Computed values

Within r2SCAN meta-GGA, Cu2FMnO2 [P-1] is found to have a maximum local spin moment of 4.350 μB.